Computed values

formula  symmetry  functional  avg. NN distance at the Pb site (4 neighbors) [Å]
ordered Sn$_{1.5}$Si$_{1.5}$Pb$_{2}$  Cm  DFT-PBEsol  2.876